First-principles data

[r²SCAN] CeBiHf6Si8O32 (Cm): density = 6.66 g cm⁻³, formation energy ΔE_cp relative to the most competing phases = 42 meV per atom, energy of cohesion = 6.83 eV atom⁻¹
[r²SCAN] Ta3W12MoN24 (Cm, No. 8): density = 11.94 g cm⁻³, formation energy ΔE_cp relative to the most competing phases = -24 meV per atom, energy of cohesion = 6.73 eV atom⁻¹, D(E_F) = 0.13 per eV per atom
[r²SCAN] KCo3Al6P2 (P4mm, No. 99), no spin: density = 3.69 g cm⁻³, energy of cohesion = 4.13 eV atom⁻¹, D(E_F) = 0.142 per eV per atom
[r²SCAN+rVV10] BaSr3In2O6Cl2 (Cmm2, No. 35): density = 5.37 g cm⁻³, formation energy ΔE_cp relative to the most competing phases = 24 meV per atom, energy of cohesion = 5.02 eV atom⁻¹